Compound  Symmetry  Functional  Density [g/cm³]
CaNi2O5  P-1  r²SCAN+U  4.44